Crystal	Space group	Method	Result
La8InBi5	I-4	r2SCAN+rVV10	incompressibility 52 GPa
Mg4Ir3Cu	I4/mmm	r²SCAN	ħω_p (intraband, unscreened) 5.64 eV; lowest of the three principal unscreened plasma energies 5.29 eV; lowest plasmon frequency 15.89 eV; plasmonic FOM (−Re ε/Im ε) at 633 nm 0.73; solar absorptivity of the opaque material 31 %; VLT (10 nm film) 30 %